[CCSD(T)//ωB97X-D3(BJ)] the gas-phase dissociation PdH2 → PdH + H (remark: not checked against measurements; a species has a lower, rearranged form): bond dissociation energy at 0 K = 1.08 eV
[B2GP-PLYP-D3(BJ)//ωB97X-D3(BJ)] the gas-phase dissociation C2F3I → CFICF + F, parent molecule: trifluoroiodoethylene (remark: not checked against measurements): bond dissociation energy at 0 K = 5.32 eV
[ωB97M-V//ωB97X-D3(BJ)] unimolecular decomposition of GeOF(g) to GeO(g) and F(g) (remark: not checked against measurements): bond dissociation energy at 0 K = 2.59 eV
[B2GP-PLYP-D3(BJ)//ωB97X-D3(BJ)] the gas-phase dissociation ZnH(iPr) → ZnH + iPr (remark: not checked against measurements): bond dissociation energy at 0 K = 2.63 eV
[PBE0-D3(BJ)//ωB97X-D3(BJ)] unimolecular decomposition of SOCl(g) to SCl(g) and O(g) (remark: not checked against measurements): bond dissociation energy at 0 K = 4.80 eV
[B2GP-PLYP-D3(BJ)//ωB97X-D3(BJ)] the gas-phase dissociation GaH2(SiMe3) → GaH(SiMe3) + H (remark: not checked against measurements): bond dissociation energy at 0 K = 3.22 eV
[PBE0-D3(BJ)//ωB97X-D3(BJ)] the gas-phase dissociation TaClBr4 → TaClBr3 + Br (remark: not checked against measurements): bond dissociation energy at 0 K = 2.91 eV
[B2GP-PLYP-D3(BJ)//ωB97X-D3(BJ)] gas-phase dissociation MeNHNH2 → NHMe + NH2, parent molecule: methylhydrazine (remark: not checked against measurements): bond dissociation energy at 0 K = 2.58 eV